DFT results

a-SiO$_2$ with 4.1 surface OH sites per nm², band of the bend of CH bonded to two C and Hf (mixed with the C-C stretch of CH bonded to two C and Hf; the 3rd highest in wavenumber of 5 such; 2 modes per cell) at the reacting site before the step O-H* + O-Hf(C5H5)(NMe2)2* → (O)2Hf(C5H5)(NMe2)* + HNMe2 (earlier: HfCp(NMe2)3 binds at O-H and loses NMe2 as HNMe2), cell area 1.5 nm² / PBEsol (remark: not checked against measurements; one small patch, and a learned potential made the glass) / IR intensity per cell with the field normal to the surface: 11 km/mol
otherwise H-passivated (110) surface of Si, band of the Si-Si stretch of SiH2 bonded to two Si (mixed with the Si-Si stretch of SiH3 bonded to Si; motion of the slab's own bonds; one mode per cell) at the reacting site after the step Si2H6(g) → Si2H5* + H* (at two bonded surface atoms (bare Si and bare Si)), cell area 1.3 nm² / r2SCAN+rVV10 (remark: not checked against measurements; this method's intensities are noisy on Si and Ge, and weak ones by twofold or more; the product may have lower forms) / IR intensity per cell with the field normal to the surface: 0.3 km/mol